Simulation summary

DFT-r2SCAN run on TiNiS2 in Pnma, no. 62 finished: Fermi-level density of states = 0.037 per eV per atom